Ca6AsP2I3 in C2/m was studied in PET-OMAD-S (machine-learned potential), where its bulk modulus equals 32 GPa.
ZrNbMoC2 in R3m was studied in PET-OMat-S (machine-learned potential), where its bulk modulus equals 207 GPa.
Al4As3P in P-43m was studied in PBEsol, where its bulk modulus equals 76 GPa.
rock-salt ScAs in Fm-3m was studied in PBEsol, where its bulk modulus equals 93 GPa.